Calculated properties

With DD-PBE0 on HSE06 geometries, we obtain for the Au_Si–H_i complex in diamond cubic silicon (charge 0, spin 1, about Cs symmetry, nucleus: Si with 4 Si at 2.36 to 2.37 Å, 6.01 Å from the atom with the most spin, mean of 2 alike) (remark: the ground state is unsure) a net spin on the atom (in its Voronoi cell) of 0.032 electrons.